Simulation summary

Calculations on a Pca2_1 Hf₀.₅Zr₀.₅O₂(111) ferroelectric capacitor with Ir(111) electrodes under short-circuit boundary conditions (6 cation planes thick, ordered alloy, fcc Ir strained to fit the film, abrupt single-domain model, polarization counted from cubic fluorite, with 1 O added for each outermost cation at its top interface, polarized away from the top interface) with LDA on r2SCAN+rVV10 geometries (remark: not checked against measurements) yield a change in electron barrier height at the top interface relative to the stoichiometric interface of 0.98 eV.
With PBEsol on r2SCAN+rVV10 geometries, we obtain for a (001)-oriented polar orthorhombic Hf₀.₅Zr₀.₅O₂ film (space group Pca2_1) between two short-circuited RuAl(110) electrodes (8 cation planes thick, ordered alloy, CsCl-type RuAl strained to fit the film, abrupt single-domain model, polarization counted from cubic fluorite, with 1 O removed for each outermost cation at its top interface, polarized toward the top interface) (remark: not checked against measurements; a band edge may be pinned at the Fermi level) a change in electron barrier height at the top interface relative to the stoichiometric interface of -1.17 eV.
With r2SCAN+rVV10, we obtain for a shorted FeCAP made of (001)-oriented Pca21 HfO₂ and (111)-oriented, titanium-terminated TiN electrodes (8 cation planes thick, rock-salt TiN strained to fit the film, abrupt single-domain model, polarization counted from cubic fluorite, with 1/2 O added for each outermost cation at its top interface, polarized toward the top interface) (remark: not checked against measurements) a change in electron barrier height at the top interface relative to the stoichiometric interface of -0.39 eV.
With TASK on r2SCAN+rVV10 geometries, we obtain for a shorted capacitor of wurtzite Al0.67Sc0.33N (0001) between Pt(111) electrodes (8 cation planes thick, ordered alloy with zigzag chains of the rarer cation, fcc Pt strained to fit the film, abrupt single-domain model, with Hf in place of all the outermost cations at its top interface, polarized away from the top interface) (remark: not checked against measurements) a change in electron barrier height at the top interface relative to the stoichiometric interface of 0.75 eV.
Calculations on a shorted FeCAP made of (001)-oriented Pca21 Hf₀.₅Zr₀.₅O₂ and (100)-oriented, oxygen-terminated RuO₂ electrodes (8 cation planes thick, ordered alloy, rutile RuO2 strained to fit the film, abrupt single-domain model, polarization counted from cubic fluorite, with 1/2 O added for each outermost cation at its top interface, polarized away from the top interface) with TASK on r2SCAN+rVV10 geometries (remark: not checked against measurements; sensitive to spin; the film became distorted at an interface; sensitive to spin in the reference capacitor; the reference film became distorted at an interface) yield a change in electron barrier height at the top interface relative to the stoichiometric interface of 0.43 eV.
Calculations on a shorted FeCAP made of (001)-oriented Pca21 Hf₀.₅Zr₀.₅O₂ and (111)-oriented, titanium-terminated TiN electrodes (8 cation planes thick, ordered alloy, rock-salt TiN strained to fit the film, single domain, polarization counted from cubic fluorite, with Ge in place of all the outermost cations at its top interface, polarized toward the top interface) with RPBE on r2SCAN+rVV10 geometries (remark: not checked against measurements; an interface reacted; the reference film became distorted at an interface) yield a change in electron barrier height at the top interface relative to the stoichiometric interface of 1.26 eV.
Calculations on a wurtzite-type Al₀.₆₇Sc₀.₃₃N(0001) capacitor with Ti-terminated TiN(111) electrodes at zero bias (8 cation planes thick, ordered alloy with zigzag chains of the rarer cation, rock-salt TiN strained to fit the film, single domain, with Si in place of all the outermost cations at its top interface, polarized away from the top interface) with PBEsol on r2SCAN+rVV10 geometries (remark: not checked against measurements; the electrode is strained by up to 5.6%; an interface reacted; carriers spilled into the film in r2SCAN+rVV10, so barriers and fields reflect a pinned band edge, not the interface) yield a change in electron barrier height at the top interface relative to the stoichiometric interface of -1.02 eV.
Calculations on a ferroelectric o-phase (Pca21) HfO₂ (001) layer between two grounded Mo (110) contacts (8 cation planes thick, bcc Mo strained to fit the film, abrupt single-domain model, polarization counted from cubic fluorite, with 1/2 H added for each outermost cation at its top interface, polarized away from the top interface) with LDA on r2SCAN+rVV10 geometries (remark: not checked against measurements) yield a change in electron barrier height at the top interface relative to the stoichiometric interface of -0.11 eV.
With LDA on r2SCAN+rVV10 geometries, we obtain for a wurtzite-phase Al₀.₆₇Sc₀.₃₃N(0001) layer between two molybdenum (110) contacts held at the same potential (8 cation planes thick, ordered alloy with zigzag chains of the rarer cation, bcc Mo strained to fit the film, single domain, with Mg in place of all the outermost cations at its top interface, polarized away from the top interface) (remark: not checked against measurements) a change in electron barrier height at the top interface relative to the stoichiometric interface of 0.50 eV.
Calculations on a ferroelectric o-phase (Pca21) ZrO₂ (001) layer between two grounded Mo (110) contacts (8 cation planes thick, bcc Mo strained to fit the film, abrupt single-domain model, polarization counted from cubic fluorite, with 1/2 F added for each outermost cation at its top interface, polarized toward the top interface) with RPBE on r2SCAN+rVV10 geometries (remark: not checked against measurements) yield a change in electron barrier height at the top interface relative to the stoichiometric interface of 0.15 eV.
With LDA on r2SCAN+rVV10 geometries, we obtain for a ferroelectric o-phase (Pca21) ZrO₂ (001) layer between two grounded W (110) contacts (8 cation planes thick, bcc W strained to fit the film, abrupt single-domain model, polarization counted from cubic fluorite, with 1/2 N added for each outermost cation at its top interface, polarized away from the top interface) (remark: not checked against measurements) a change in electron barrier height at the top interface relative to the stoichiometric interface of -0.08 eV.
Calculations on a shorted capacitor of polar (Pca21) Hf0.5Zr0.5O2 (111) between Pt(111) electrodes (6 cation planes thick, ordered alloy, fcc Pt strained to fit the film, abrupt single-domain model, polarization counted from cubic fluorite, with 1/2 O removed and 1/2 N added for each outermost cation at its top interface, polarized toward the top interface) with PBEsol on r2SCAN+rVV10 geometries (remark: not checked against measurements; an electrode reconstructed; an electrode reconstructed in the reference capacitor) yield a change in electron barrier height at the top interface relative to the stoichiometric interface of -0.20 eV.
With RPBE on r2SCAN+rVV10 geometries, we obtain for a ferroelectric o-phase (Pca21) Hf₀.₅Zr₀.₅O₂ (111) layer between two grounded Ru (0001) contacts (6 cation planes thick, ordered alloy, hcp Ru strained to fit the film, single domain, polarization counted from cubic fluorite, with Ga in place of all the outermost cations and 1/2 O removed for each outermost cation at its top interface, polarized away from the top interface) (remark: not checked against measurements) a change in electron barrier height at the top interface relative to the stoichiometric interface of 0.37 eV.
Calculations on a shorted capacitor of polar (Pca21) Hf0.5Zr0.5O2 (001) between Si-ended CoSi2(001) electrodes (8 cation planes thick, ordered alloy, fluorite-type CoSi2 strained to fit the film, abrupt single-domain model, polarization counted from cubic fluorite, with 1/2 O removed and 1/2 N added for each outermost cation at its top interface, polarized toward the top interface) with LDA on r2SCAN+rVV10 geometries (remark: not checked against measurements; the electrode is strained by up to 5.1%) yield a change in electron barrier height at the top interface relative to the stoichiometric interface of 0.49 eV.